Relaxed structures from a DFT study of SiF4 adsorbed on bare monoclinic HfO2(001)

They can include metastable forms and reference structures, such as a clean host or a free molecule. Learned potentials proposed many of the starting structures, and made any amorphous part.

A slab (F4Hf32O64Si), relaxed in r2SCAN+rVV10 with the first 24 atoms held:
101
Lattice="10.179 0 0 0 10.3684 0 0 0 27" pbc="T T F"
O 4.043 3.686 5
O 9.132 3.686 5
O 4.043 8.87 5
O 9.132 8.87 5
O 1.29 1.035 5.263
O 6.38 1.035 5.263
O 1.29 6.219 5.263
O 6.38 6.219 5.263
Hf 2.806 4.949 5.895
Hf 7.896 4.949 5.895
Hf 2.806 10.133 5.895
Hf 7.896 10.133 5.895
Hf 0.106 2.399 6.099
Hf 5.196 2.399 6.099
Hf 0.106 7.583 6.099
Hf 5.196 7.583 6.099
O 1.55 3.67 6.667
O 6.64 3.67 6.667
O 1.55 8.854 6.667
O 6.64 8.854 6.667
O 3.633 1.3 6.998
O 8.723 1.3 6.998
O 3.633 6.484 6.998
O 8.723 6.484 6.998
O 3.924 3.97 7.596
O 9.013 3.962 7.595
O 3.926 9.148 7.595
O 9.019 9.153 7.576
O 0.875 1.603 7.987
O 5.964 1.596 7.99
O 0.873 6.784 7.985
O 5.967 6.777 7.98
Hf 2.463 2.815 8.471
Hf 7.549 2.819 8.479
Hf 2.465 7.995 8.474
Hf 7.56 7.993 8.457
Hf 4.745 0.232 8.822
Hf 9.834 0.237 8.811
Hf 4.736 5.433 8.817
Hf 9.846 5.41 8.818
O 1.234 4.166 9.302
O 6.308 4.182 9.301
O 6.301 9.332 9.303
O 1.248 9.381 9.278
O 3.198 1.322 9.736
O 8.282 1.315 9.727
O 3.19 6.499 9.718
O 8.288 6.493 9.723
O 8.684 9.04 10.144
O 3.586 3.864 10.211
O 8.66 3.85 10.21
O 3.605 9.051 10.218
O 0.469 6.179 10.633
O 5.563 6.229 10.646
O 0.457 1.006 10.659
O 5.556 1.01 10.651
Hf 2.052 4.968 11.126
Hf 7.129 4.958 11.11
Hf 2.047 10.134 11.112
Hf 7.146 10.122 11.1
Hf 9.415 7.57 11.424
Hf 4.325 2.38 11.455
Hf 9.39 2.351 11.489
Hf 4.379 7.602 11.502
O 5.879 3.616 11.946
O 0.852 8.727 11.875
O 0.763 3.639 11.962
O 5.931 8.834 12.045
O 2.892 6.453 12.332
O 7.894 6.475 12.345
O 7.91 1.192 12.357
O 2.821 1.276 12.364
O 8.356 9.025 12.785
O 3.113 3.935 12.927
O 8.213 3.909 12.892
O 3.102 9.159 12.914
O 0.142 6.694 13.233
O 5.196 1.525 13.293
O 0.075 1.555 13.306
O 5.273 6.743 13.321
Hf 1.525 2.825 13.817
Hf 6.629 2.845 13.845
Hf 6.907 7.859 13.811
Hf 1.584 7.985 13.791
Hf 3.824 0.37 14.047
Hf 9.142 5.345 14.011
Hf 3.966 5.469 14.038
Hf 8.976 0.192 14.072
F 5.074 9.098 14.612
O 0.421 9.37 14.593
O 0.412 4.167 14.739
O 5.434 4.18 14.689
O 7.836 1.673 14.92
O 7.867 6.513 14.935
O 2.711 6.713 14.923
O 2.624 1.571 14.968
O 7.489 9.415 15.22
F 5.428 0.746 15.963
Si 6.611 10.09 16.392
F 5.856 8.968 17.189
F 7.491 0.475 17.441
